Simulation summary

Formula; Symmetry; Functional; Remark; Result
MgZnSe2; P3m1, trigonal; hybrid DFT (HSE06); -; "electronic permittivity 5.08; refractive index 2.25; birefringence 0.012; reflectance below the gap 0.149; electronic polarisability 13.3 Å³ per formula unit"
NiNb2O6 (nickel(II) niobate); P42/mnm, tetragonal; r²SCAN+U and HSE06; has imaginary modes; "electronic permittivity 5.49; refractive index 2.34; birefringence 0.109; reflectance below the gap 0.161; electronic polarisability 14.6 Å³ per formula unit; highest polar longitudinal frequency 847 cm-1"